Calculations on Ba₂BiTaO₆ [R-3] (biaxially strained by +1% in the (0001) plane) with PET-OMAD-S (machine-learned potential) yield an energy relative to the unstrained cell of 2.164 meV/atom and a mean in-plane stress, positive in tension of 2.227 GPa.
With GGA-PBEsol, we obtain for Pb₄Sn₂Bi₂O₁₃ [Imm2] a density of 8.881 g/cm³, a mean distance to the nearest neighbour of 2.142 Å, a lattice constant a of 7.592 Å, a lattice constant b of 7.713 Å, a lattice constant c of 10.81 Å and a mean distance from the Bi site to its 5 nearest neighbours of 2.102 Å.
With PBE+U, we obtain for cubic PbTiO₃ (optimized from Pm-3m input geometry) an energy relative to the P4mm structure of 33.47 meV/atom.
With GGA-PBE, we obtain for TiGe [Fm-3m] a density of 5.710 g/cm³, a mean distance to the nearest neighbour of 2.597 Å, a lattice constant a of 5.195 Å and a mean distance from the Ge site to its 6 nearest neighbours of 2.597 Å. In the lab, TiGe (orthorhombic, Pmm2) shows a density of 5.86 g/cm³.
With WC, we obtain for Os [P6₃/mmc] a density of states within about 0.2 eV of the Fermi level of 0.583 states/eV per atom and a mean Fermi velocity of 7.882 10⁵ m/s.
With GGA-PBE, we obtain for TiPt₃Si₃Ge [Pm] (ε_[010] = +2%, uniaxial) a volume of 16 Å³ per atom.
Calculations on B₆N₅As [R32] with GFN1-xTB (tight binding) yield a lowest optical phonon at the zone centre (negative if imaginary) of -200.3 cm⁻¹.
Calculations on ZrRuC [P-62m] with PET-OMat-S (machine-learned potential) (remark: without LO-TO splitting) yield a top optical phonon of 420 cm⁻¹.
With HSE06@PBE, we obtain for GeSi₂O₆ [C2] (biaxially strained by +1% in the (010) plane) a calculated smallest direct gap of 6.423 eV.
Calculations on a two-dimensional structure of MoSe₂ with SCAN (remark: without LO-TO splitting) yield a top optical phonon of 350 cm⁻¹.
With rigid-ion Morse (force field), we obtain for Mg₂ZnO₃ [P-6m2] (biaxially strained by +1% in the (0001) plane) a volume of 11 Å³ per atom.
Calculations on zinc-blende AlAs [F-43m] (-3% biaxial strain in the (001) plane, other dimensions held) with GW (G₀W₀@LDA) yield a calculated band gap of 1.8 eV. When unstrained AlAs (F-43m) is measured, the band gap is 2.16 eV (approximate).
Calculations on TlAlSSe [P4/mmm] with PET-OMat-S (machine-learned potential) yield an elastic constant C44 of 15.89 GPa, a Poisson's ratio (Hill average) of 0.360, a longitudinal speed of sound in a polycrystal of 3.399 km/s, a transverse speed of sound in a polycrystal of 1.590 km/s and an elastic Debye temperature of 186.3 K.
Calculations on KAlH4 [I-4m2] with optB88-vdW yield a calculated smallest direct gap of 4.170 eV.
Calculations on Na₃TaNb₂O₉ [P-3m1] (biaxially strained by +1% in the (0001) plane) with GGA-PBE yield a lattice constant a of 5.674 Å, a lattice constant c of 6.818 Å, a density of 5.064 g/cm³, a mean distance to the nearest neighbour of 2.152 Å, a shortest distance from O to its first shell of neighbours of 1.990 Å and a longest distance from O to its first shell of neighbours of 1.998 Å.
Calculations on NiCu₂Al [R-3m] with GGA-PBEsol yield an energy of formation of 0.0 eV per atom.